First-principles data

Crystal; System; Method; Remark; Ga 1s binding energy shift in the initial-state approximation, relative to the Ga mean in the pristine film [eV]; Initial-state Ga 1s core-level binding energy shift relative to the same atom in the defect-free structure [eV]
glassy InGaZnO4; "Ga atom (bonded to 5 O; to 4 O without the defect; 2.48 Å from the defect) at interstitial H (charge -1; as a hydroxyl; nearest metals Zn at 2.3 Å, Ga at 2.5 Å, Zn at 2.8 Å, Ga at 2.9 Å and Ga at 3.2 Å)"; r²SCAN; "not checked against measurements; a learned potential made the glass; it may ionize in a larger cell; metals trap two of the electrons, and in HSE06 such forms are almost never as stable as charge +1; includes a lasting rearrangement of the glass; without the cell's charged background, about 0.2 eV higher per unit of positive charge; with the core hole its sign may differ"; 0.06; 0.00
In-Ga-Zn oxide (amorphous, 1:3:2 metal atomic ratio); "Ga atom (with a share of the trapped electrons; neighbours O at 1.87, 1.90 and 1.91 Å; nearest metal Zn at 2.51 Å; 3.59 Å from the defect) at an O vacancy holding one H (charge -1; as H on metal; the missing O was bonded to 2 In, 1 Ga and 1 Zn; nearest metals In at 2.0 Å, In at 2.2 Å, Ga at 2.2 Å, Zn at 2.3 Å and Ga at 3.5 Å)"; r²SCAN; "not checked against measurements; a learned potential made the glass; metals trap two of the electrons, and in HSE06 such forms are almost never as stable as charge +1; without the cell's charged background, about 0.2 eV higher per unit of positive charge; with the core hole its sign may differ"; 0.62; 0.44
amorphous gallium-zinc oxide (1:1 Ga:Zn); "Ga atom (bonded to 4 O; 3.19 Å from the defect) at an O vacancy holding one H (charge +1; as H on metal; the missing O was bonded to 2 Ga and 2 Zn; nearest metals Zn at 1.6 Å, Zn at 1.9 Å, Ga at 3.1 Å, Zn at 3.1 Å and Ga at 3.2 Å)"; r²SCAN; "not checked against measurements; a learned potential made the glass; includes a lasting rearrangement of the glass; without the cell's charged background, about 0.2 eV higher per unit of positive charge; with the core hole its sign may differ"; 0.45; 0.42
amorphous In-Ga-Zn oxide (In:Ga:Zn = 5:1:3); "Ga atom (bonded to 4 O; 3.57 Å from the defect) at an O vacancy holding one H (charge -1; as H on metal; the missing O was bonded to 2 In, 1 Ga and 1 Zn; nearest metals In at 1.8 Å, In at 1.9 Å, In at 2.7 Å, In at 3.3 Å and Ga at 3.6 Å)"; r²SCAN; "not checked against measurements; a learned potential made the glass; it may ionize in a larger cell; metals trap two of the electrons, and in HSE06 such forms are almost never as stable as charge +1; without the cell's charged background, about 0.2 eV higher per unit of positive charge; with the core hole its sign may differ"; -0.22; -0.08